As vacancy with added H near the Al2O3/As-terminated In0.5Ga0.5As(001) interface, top interface Al2O3/In0.5Ga0.5As(001) with As termination, no. 1, 1.1 Å on the In0.5Ga0.5As side; r²SCAN (remark: one site in one model; not checked against measurements); binding energy of H relative to an interstitial H 9.1 Å into the In0.5Ga0.5As, E_F at the VBM of In0.5Ga0.5As (positive = bound) 1.43 eV; H trapping energy relative to the H interstitial 9.1 Å into In0.5Ga0.5As (positive = bound), E_F at the gap center of In0.5Ga0.5As 1.43 eV; binding energy (positive if bound) relative to interstitial H 9.1 Å into the In0.5Ga0.5As, Fermi level at the CBM of In0.5Ga0.5As 1.43 eV